Calculated properties

Q: What does r2SCAN+rVV10 give for (010)-oriented NiSi (Pnma axes, b shortest) with 3.5 sulfur atoms per square nanometer adsorbed on its previously bare surface (A = 1.13 nm² per surface cell) (remark: a rebuilt layer, which a real surface needn't reach; from a provisional projection; the starting surface has a lower form)?
A: The average ICOHP per S–Ni bond, added S bound to 1 Ni and 2 Si is -1.31 eV, the ICOBI S–Ni bond order averaged over added S with 1 Ni and 2 Si neighbors is 0.24, the mean S-Si ICOHP for added S bonded to 1 Ni and 2 Si is -5.57 eV and the mean S–Si ICOBI bond order of added S atoms bonded to 1 Ni and 2 Si is 0.80.